Calculated properties

crystal & space group & system & functional & remark & result \\
\hline
Cu2LaYS4 & I-4m2 & - & revTPSS & - & calculated smallest direct gap 0.964 eV \\
orthorhombic ScCuHfSe₄ & Imma, no. 74 & - & MACE-MPA-0+D3(BJ) (machine-learned potential) & - & formation energy -1.24 eV/atom \\
rhombohedral K₂BaSnI₆ & R3, no. 146 & under an applied pressure of 4 GPa & r²SCAN & doubtful & hole eff. mass (directional harmonic avg.) 1.864 m_e \\
cubic BeMg₃S₄ & P-43m, no. 215 & - & GGA-PBEsol & - & compression modulus 66 GPa \\
tetragonal Mn₂CoAl₃ & P4/mmm, no. 123 & biaxially strained by +1.5% in the (001) plane & rSCAN & - & net magnetization 0.82 μB per atom \\
tetragonal W₂RuPt & P4/mmm, no. 123 & constrained to the W₂RuNi lattice & PET-OMat-S (machine-learned potential) & - & compression modulus 410 GPa \\
monoclinic ordered InSe₀.₂₅S₀.₇₅ & Cm, no. 8 & - & rev-vdW-DF2 & - & formation energy -0.56 eV/atom \\
MnRu4Pb3 & I4/mmm & +1.6% biaxial strain in the (001) plane & HISS & - & calculated VBM–CBM gap 0.00 eV \\
monoclinic KGaS₂ & C2, no. 5 & - & r²SCAN & - & ρ_calc 2.342 g/cc; mean NN distance 2.497 Å; cell parameter a 12.05 Å; lattice constant b 6.995 Å; cell parameter along the c axis 5.986 Å; conventional unit-cell parameter β 103.6 ° \\
monoclinic C₄H₉N₇ & P2₁/m, no. 11 & - & rVV10 & doubtful & me* 2.14 m_e \\
YFe4Cu3O12 & Im-3 & spins up-up-down-down & AM05 & - & density of states N(E) averaged over approximately EF ± 0.4 eV 0.684 states/eV per atom; maximum site-projected spin moment 1.566 Bohr magnetons \\
Ni4CuAl3 & P4/mmm & - & r²SCAN & - & density of states N(E) averaged over approximately EF ± 0.2 eV 0.499 states/eV per atom \\
BaBiSe2F & P4/nmm & - & SCAN+rVV10 & - & E_onset (α = 10 μm⁻¹) 0.926 eV; optical reflectivity at a wavelength of 589 nm 54.27 %; index of refraction n for 589 nm light 2.432; k (589 nm) 3.081; index of refraction n for 193 nm light 1.566; k (193 nm) 1.248 \\
monoclinic CdClI & C2/m, no. 12 & - & vdW-DF2 & doubtful & hole eff. mass (directional harmonic avg.) 1.009 m_e \\
NbMoTi2O8 & C222 & - & r²SCAN & - & atomic volume 12.3 A^3/atom \\
trigonal KIrS₂ & P-3m1, no. 164 & - & HSE & - & calculated VBM–CBM gap 2.39 eV \\